Computed values

Calculations on Ir(CH$_2$CHCH$_2$)(CO)$_2$ on Ir(100) with rev-vdW-DF2 yield a shortest bond from adsorbate Ir to surface Ir of 2.69 Å, a shortest C–Ir bond length between adsorbate and surface of 1.98 Å, a maximum C–C bond distance in the adsorbate of 1.49 Å, a largest Ir-C bond length inside the adsorbate of 2.10 Å and a largest C-O bond length inside the adsorbate of 1.18 Å.